Calculated properties

Within GGA-PBEsol, C2 Hf1 Nb1 (space group P4/mmm, No. 123) is found to have a mass density of 10.60 g/cm^3, a mean nearest-neighbor separation of 2.254 Å, a lattice parameter a of 3.204 Å, a lattice parameter c of 4.507 Å and a mean bond length between the Hf site and its 6 nearest neighbours of 2.261 Å.